DFT results

Au$_2$Ba$_2$LuTe$_6$Y (C2/m, monoclinic) was studied in hybrid DFT (HSE06), where its computed electronic band gap equals 1.1 eV. Within SG4, rock-salt GaP (Fm$\bar{3}$m, cubic) is found to have a DOS near E$_F$ (about ±0.2 eV) of 0.514 states/eV per atom and an average Fermi velocity of 8.347 10⁵ m/s. AsSb$_5$ (Cm, monoclinic) (-2.4% (001) biaxial strain) was studied in r2SCAN+D3(BJ), where its volume equals 31 Å^3/atom. Sr$_2$CuPd$_3$P$_4$ (strontium copper palladium phosphide) (P$\bar{4}$m2, tetragonal) was studied in DFT (LDA), where its computed electronic band gap equals 0.0 eV. Within DFT (r2SCAN), InGaAs$_2$ (indium gallium arsenide) (P3m1, trigonal) (+0.8% (10$\bar{1}$0) biaxial strain) is found to have an energy relative to the unstrained structure of 1.311 meV atom⁻¹ and an average in-plane normal stress (+ tensile, − compressive) of 1.002 GPa. InTe$_2$ (indium telluride) (Pa$\bar{3}$, cubic) was studied in MS-B86bl, where its DOS near E$_F$ (about ±0.4 eV) equals 0.486 states/eV per atom. Sc$_2$RuAlO$_6$ (scandium ruthenium aluminum oxide) (R$\bar{3}$, rhombohedral) was studied in hybrid DFT (HSE06), where its total magnetic moment per atom equals 0.1 Bohr magnetons per atom. Within DFT (r2SCAN), As$_3$Ga$_2$In$_3$Sb$_2$ (Imm2, orthorhombic) is found to have a volume of 29 Å^3/atom. CaSeTeZn (R3m, rhombohedral) was studied in DFT (r2SCAN), where its volume equals 32 Å^3/atom. BaAu2VSe4 (I222) (spins ferromagnetic) was studied in DFT-PBEsol, where its volume equals 26 Å^3/atom. Within PET-MAD-S 1.6 (machine-learned potential), InPo$_2$Sc (P$\bar{3}$m1, trigonal) is found to have a compression modulus of 32 GPa. Within PET-MAD-S 1.6 (machine-learned potential), BeCd$_4$Te$_5$ (beryllium cadmium telluride) (I$\bar{4}$, tetragonal) is found to have a C44 of 22.35 GPa, a polycrystalline Poisson's ratio ν (Hill average) of 0.326, a longitudinal sound velocity v$_l$ (polycrystalline) of 3.333 km s⁻¹, an isotropic aggregate V$_S$ of 1.695 km s⁻¹ and a θ$_D$ from elastic constants of 177.9 K. Within DFT-PBEsol, YPdGa (P-62m) is found to have a volume of 19 Å^3/atom. Ac$_2$F$_2$SeTe (P$\bar{3}$m1, trigonal) was studied in DFT (r2SCAN), where its volume equals 25 Å^3/atom. Cu2CdSnS2Se2 (P1) (P1 order with 50% unlike pairs) was studied in PET-MAD-S 1.6 (machine-learned potential), where its compression modulus equals 62 GPa. Within HSE06+D3(BJ), Pd4Te3SeBr8 (Cm) (remark: doubtful: it includes the strain energy of another functional's geometry) is found to have a formation energy of -0.5 eV/atom. Within DD-r2SCANH, SrSnZr$_2$O$_6$ (strontium tin zirconium oxide) (R3, rhombohedral) (at 4 GPa) is found to have a computed electronic band gap of 4.3 eV. Within DFT-PBEsol, CrRu2 (C2/m) is found to have a formation energy of 0.0 eV/atom. KV$_2$Br$_6$ (potassium vanadium bromide) (P$\bar{3}$1m, trigonal) (opposite spins on successive (11$\bar{2}$0) layers) was studied in DFT (r2SCAN), where its max. atomic spin moment m$_s$ equals 2.305 Bohr magnetons and its relative energy vs. FM start equals -2.27 meV per V atom. Within DFT (LDA), AlAs$_2$B$_4$N$_3$ (R3m, rhombohedral) (remark: doubtful: it includes the strain energy of another functional's geometry) is found to have a formation energy of -0.4 eV/atom. A 2D form of Pb$_2$SSe was studied in DFT-PBEsol (remark: without LO-TO splitting), where its highest optical phonon frequency at Γ equals 244 1/cm. Within PET-MAD-S 1.6 (machine-learned potential), intermetallic AgMg$_5$ (I4/mcm, tetragonal) (remark: without LO-TO splitting) is found to have a highest optical phonon frequency at Γ of 287 1/cm. C$_{16}$H$_{20}$S$_2$ (P$\bar{1}$, triclinic) (at 4 GPa) was studied in DSH, where its computed lowest direct band-gap energy E$_{dir}$ equals 4.116 eV. CaPdO$_3$ (calcium palladium oxide) (P6$_3$/mmc, hexagonal) was studied in DFT (LDA), where its direction-averaged hole mass m$_h$ (harmonic mean) equals 1.917 m₀. Within DFT-PBEsol, intermetallic AgCo$_2$Sn$_4$ (R$\bar{3}$m, rhombohedral) is found to have a formation energy of -0.1 eV/atom. Within SevenNet-l3i5+D3(BJ) (machine-learned potential), Cs$_2$PdO$_2$ (cesium palladium oxide) (Immm, orthorhombic) is found to have a lowest optical phonon frequency at Γ (imaginary shown as negative) of 55.96 1/cm. KAgO$_2$ (potassium silver oxide) (Pmmm, orthorhombic) (-2% (001) biaxial strain) was studied in hybrid DFT (HSE06), where its lattice parameter a equals 2.914 angstrom, its lattice parameter b equals 3.595 angstrom, its c-axis length equals 5.958 angstrom, its crystallographic density D$_x$ equals 4.761 g cm⁻³, its average nearest-neighbour interatomic distance equals 2.196 angstrom and its d$_{min}$(O–first shell) equals 1.984 angstrom. Within DFT-PBEsol, intermetallic Y$_4$PdAu$_2$Zn (R$\bar{3}$m, rhombohedral) (ε_[11$\bar{2}$0] = -1%, uniaxial) is found to have a computed electronic band gap of 0.0 eV. L12 Co$_3$Ta (uniaxially strained by +3% along [111], zero transverse strain) was studied in DFT (r2SCAN) (remark: doubtful), where its energy relative to the unstrained structure equals 15.76 meV atom⁻¹. Within DFT-PBEsol, MgTiZn (P4/nmm) is found to have a lowest optical phonon frequency at Γ (imaginary shown as negative) of 104.0 1/cm. Pd6AuLi (P4/mmm) was studied in r2SCAN+SOC, where its DOS near E$_F$ (about ±0.2 eV) equals 0.971 states/eV per atom. Cu$_2$In$_2$STe$_3$ (C2, monoclinic) was studied in hybrid DFT (HSE06), where its computed lowest direct band-gap energy E$_{dir}$ equals 1.023 eV.